Simulation summary

| crystal | symmetry | case | functional | calculated Kane energy EP of the lowest direct interband transition [eV] |
|---|---|---|---|---|
| Rb₄NaGeO₃(NH)(NH₂) | P1̄ | gap: HSE06, wavelength: 589, thickness: 500 | DFT (r2SCAN) | 0.21 |